Computed values

BaSr2Tl3Sn3H3 in R3 | DFT-PBEsol | average volume per atom 25.0 A^3/atom
SrV2PdO8 in P-3 | LC-ωPBE | average volume per atom 13.7 A^3/atom